Computed values

PBEsol predicts that Zn at the Al position (12-fold site) in monoclinic ZrCu4Al8 [C2/m] (1/16 substitution) has a density of states within about 0.4 eV of the Fermi level of 0.315 states/eV per atom. r2SCAN+D3(BJ)-ATM predicts that a neutral Pt vacancy (next to 4 Ag and 8 Pt) in Pt3Ag5 [P4/mmm] (32-atom cell) has a density of states within about 0.4 eV of the Fermi level of 0.641 states/eV per atom. HSE03 gives Ga substituting for Al in C11b Cr2Al [I4/mmm] (1 in 9) (remark: doubtful: the average over energy may be far from the value at the Fermi level itself, and can even change the other way) a density of states within about 0.4 eV of the Fermi level of 0.517 states/eV per atom. PBEsol gives neutral interstitial C in hexagonal YScB4 [P6/mmm] (24-atom supercell) a density of states within about 0.4 eV of the Fermi level of 0.286 states/eV per atom. r²SCAN predicts that cubic Mg3CdIr4Rh4Al4 [P-43m] (remark: doubtful) has a density of states within about 0.4 eV of the Fermi level of 0.315 states/eV per atom. PBEsol gives a neutral Cu vacancy defect (site 2 of 7) in orthorhombic Cu14ZnGe [Amm2] (48-atom supercell) a density of states within about 0.4 eV of the Fermi level of 0.315 states/eV per atom. r2SCAN+SOC gives Ti5TaAl6 [Cmmm] a density of states within about 0.4 eV of the Fermi level of 0.708 states/eV per atom. HSE06 gives Nb at the Ta position in tetragonal Ta2Pd9Te [P4/mmm] (1/4 substitution) a density of states within about 0.4 eV of the Fermi level of 0.297 states/eV per atom. r2SCAN+rVV10 gives In at the Ru position (site 1 of 2) in orthorhombic Ba4Ru3O10 [Cmce] (1/6 substitution) a density of states within about 0.4 eV of the Fermi level of 0.241 states/eV per atom, a spin polarisation near the Fermi level of -65.83 %, a net spin moment of the cell of 8.994 μB and a largest spin moment on one atom of 1.450 μB. optPBE-vdW gives tetragonal ZrPd2Si2 [I4/mmm] a density of states within about 0.4 eV of the Fermi level of 0.520 states/eV per atom. mBEEF predicts that Ce at the Ta position (3-fold site) in ε-TaN [P-62m] (1/18 substitution) (remark: doubtful: the average over energy may be far from the value at the Fermi level itself, and can even change the other way) has a density of states within about 0.4 eV of the Fermi level of 0.218 states/eV per atom. HSE06 gives Sn at the Sb position in hexagonal Ti10Al3Sb3 [P-62m] (1/6 substitution) a density of states within about 0.4 eV of the Fermi level of 0.486 states/eV per atom. PBEsol predicts that a neutral Mg vacancy defect (14-fold site) in hexagonal Mg4Zn3 [P6/mmm] (42-atom supercell) has a density of states within about 0.4 eV of the Fermi level of 0.346 states/eV per atom. r2SCAN+D3(BJ) predicts that neutral interstitial As in hexagonal Ti3C2As [P63/mmc] (48-atom supercell) has a density of states within about 0.4 eV of the Fermi level of 0.360 states/eV per atom. mBEEF gives ω-Ti a density of states within about 0.4 eV of the Fermi level of 1.043 states/eV per atom. LDA gives a neutral Au antisite on the Mg site (7-fold site) in rhombohedral Mg4NiAu2 [R-3m] (28-atom supercell) a density of states within about 0.4 eV of the Fermi level of 0.366 states/eV per atom. HSE06 predicts that a neutral Ir vacancy in Mo3Ir2Cu3 [R32] (32-atom cell) has a density of states within about 0.4 eV of the Fermi level of 0.530 states/eV per atom. HISS predicts that a neutral Ta vacancy defect (14-fold site) in tetragonal Ta3W4 [I4/mmm] (35-atom supercell) has a density of states within about 0.4 eV of the Fermi level of 0.534 states/eV per atom. r²SCAN gives substitutional Ti (14-fold site) in cubic W [Pm-3n] (12.5% Ti substitution) a density of states within about 0.4 eV of the Fermi level of 0.629 states/eV per atom. LDA predicts that a neutral Sc vacancy defect in tetragonal Y2ScGa2 [P4/mbm] (30-atom supercell) has a density of states within about 0.4 eV of the Fermi level of 1.053 states/eV per atom. PBEsol gives BaPdAgSn2 [Cmme] a density of states within about 0.4 eV of the Fermi level of 0.502 states/eV per atom. OFR2 predicts that In at the Ga position in orthorhombic Ca5PdGa2 [Fmmm] (1/8 substitution) has a density of states within about 0.4 eV of the Fermi level of 0.754 states/eV per atom. r²SCAN predicts that trigonal Sc2Ir3Ga [P-3m1] has a density of states within about 0.4 eV of the Fermi level of 0.184 states/eV per atom. HSE06 predicts that a neutral Pd antisite on the Ni site in tetragonal PdNiGe [P4/nmm] (24-atom supercell) has a density of states within about 0.4 eV of the Fermi level of 0.139 states/eV per atom.